Crystal & Symmetry & Theory & Mixing energy relative to Cu2ZnSnS4 and Ag2ZnSnS4 in the I-42m structure [meV/atom] \\
\hline
CuAgZnSnS4 & I-4 & HSE & 6.650 \\